Calculated properties

Formula	Symmetry	System	Theory	Remark	Result
Y2SiSe	I41/amd	temperature: 300	Boltzmann equation in the hybrid HSE06	-	average fractional linewidth Γ/ω at T = 300 K from the HSE06 phonon BTE 0.47 %; wave-like tunneling fraction of κL at 300 K from the Boltzmann transport equation with HSE06 1.37 %
monoclinic In6S7	#11	temperature: 300	Boltzmann equation in the hybrid HSE06	-	average fractional linewidth Γ/ω at T = 300 K from the HSE06 phonon BTE 16.14 %
inverse spinel Fe2NiO4	#91	temperature: 300	Boltzmann equation in the hybrid HSE06	-	average fractional linewidth Γ/ω at T = 300 K from the HSE06 phonon BTE 1.42 %; wave-like tunneling fraction of κL at 300 K from the Boltzmann transport equation with HSE06 2.83 %
orthorhombic Tl2TeS3	#62	-	Boltzmann equation in the hybrid HSE06	relaxed again to an a axis 6% longer than its try's	average fractional linewidth Γ/ω at T = 300 K from the HSE06 phonon BTE 9.52 %